Simulation summary

| crystal | symmetry | case | method | remark | result |
|---|---|---|---|---|---|
| In<sub>3</sub>AlAsSb<sub>3</sub> | P3m1 | P-on-As substitution, sublattice concentration 1/4 | BEEF-vdW | - | density of electronic states g(E) within roughly 0.4 eV on either side of the Fermi level 0.079 states/eV per atom |
| Mo2C | I4/mcm | - | optB88-vdW | - | density of electronic states g(E) within roughly 0.4 eV on either side of the Fermi level 0.622 states/eV per atom |
| D022 TaPd3 | I4/mmm | Cd substituting for Pd (site 2 of 2), 1 in 27 | HSE12s | - | density of electronic states g(E) within roughly 0.4 eV on either side of the Fermi level 0.309 states/eV per atom |
| iron germanide Fe<sub>3</sub>Ge | Pm-3m | Nb-on-Fe substitution, sublattice concentration 1/24 | GGA-PBEsol | - | density of electronic states g(E) within roughly 0.4 eV on either side of the Fermi level 0.961 states/eV per atom; spin polarization near E<sub>F</sub> -40.19 %; net spin magnetisation per cell 48.18 μB; maximum local spin moment 2.300 μB |
| vanadium hafnium tantalum carbide V<sub>2</sub>HfTa<sub>2</sub>C<sub>5</sub> | R3m | - | GGA-PBEsol | - | density of electronic states g(E) within roughly 0.4 eV on either side of the Fermi level 0.371 states/eV per atom |
| Ta2WMoN4 | P3m1 | neutral W-on-Ta antisite (site 2 of 2), 32-atom cell | GAM | doubtful: the cells may differ in a second way, such as a distortion that only some of them made, so their differences needn't come from the stated change | density of electronic states g(E) within roughly 0.4 eV on either side of the Fermi level 0.303 states/eV per atom |
| RuSn<sub>2</sub> intermetallic | I4/mcm | Cd-on-Ru substitution, sublattice concentration 1/8 | r²SCAN | - | density of electronic states g(E) within roughly 0.4 eV on either side of the Fermi level 0.468 states/eV per atom |
| AuCu6Sn5 | P-6m2 | neutral Sn vacancy (site 3 of 3), 36-atom cell | HSE | - | density of electronic states g(E) within roughly 0.4 eV on either side of the Fermi level 0.303 states/eV per atom |